Calculated properties

At the r2SCAN level, fluorite-type ScH2 (Fm-3m) (+2% biaxial strain in the (001) plane) (remark: without LO-TO splitting) shows a maximum zone-center phonon frequency (no LO-TO splitting) of 1213 cm^-1.